Formula, Case, Method, Remark, Result
the reaction cyclo[C(CH3)CH2CH2CH2CH]* → cyclo[C(CH3)CH2CH2CHCH]* + H* on Ir(100), -, rev-vdW-DF2, not checked against measurements, reaction energy for separately adsorbed reactants and products -0.49 eV
"otherwise clean Si(001)-2×1, with its top layer of Ge", "reaction CH2* → CH* + H* (decomposition of an adsorbed fragment; the group's H moves to a surface Ge atom that is three or more bonds from its site) bridging neighbouring atoms of two dimers in one row (Ge and Ge), 2.36 nm² cell", rev-vdW-DF2//r2SCAN+rVV10, not checked against measurements; the surface rearranged as it relaxed, "reaction energy (to the product, at the best site found) 0.29 eV"
(0001)-oriented β-Si3N4 capped with F and NH at respective areal densities of 6.0 and 6.0 per nm², "etch step (*N)2SiF2 + HCl(g) → (*N)SiClF2 + *NH (HCl breaking the Si-N back bond; once the site has reacted with 1 HF; the site also has a dative bond to *NH2), A_cell = 1.50 nm²", HSE06-D3(BJ)//r2SCAN+rVV10 with a ωB97M-V cluster correction, not checked against measurements; other bonds change too, energy of the product state with respect to the non-interacting reactants -0.92 eV
reaction MoCp2* → Mo(cyclo[CCHCHCHCH])(Cp)* + H* on Mo/Si-terminated tetragonal MoSi2(110), -, r2SCAN+rVV10//rev-vdW-DF2, "this method puts whole depositions too far uphill; an adsorbate's ring lies on the surface, and has nearly left its metal", reaction energy for separately adsorbed reactants and products -0.21 eV
"a-SiOₓ (x = 1.5, Si44O66 model)", "reaction Si-O + HCl → Si-Cl + H-O of one molecule with one Si-O bond, minimum from a search over such bonds", r2SCAN+rVV10, this method missed its lab check on reaction energies; the glass is a bond-switching model, "reaction energy ΔE referenced to the isolated molecule and the bare glass, negative if favorable -0.25 eV"
formation of 2 OH* from H2O* and O* on the Rh(100) facet, -, RPBE//rev-vdW-DF2, not checked against measurements, reaction energy for separately adsorbed reactants and products -0.29 eV
dissociation of adsorbed Al(CH3)2ClF into adsorbed Al(CH3)2F and Cl on the Al/Ru-terminated RuAl(110) surface, -, optB88-vdW//rev-vdW-DF2, this method puts whole depositions too far uphill; an adsorbate has partly split, reaction energy for separately adsorbed reactants and products -0.48 eV
NH3* → NH2* + H* step on an Ru(10-15) slab with 2.4 Me-amd per nm² already adsorbed, "1.69 nm² cell, Me-amd: N,N'-dimethylacetamidinate", rev-vdW-DF2, not checked against measurements, reaction energy for separately adsorbed reactants and products -0.45 eV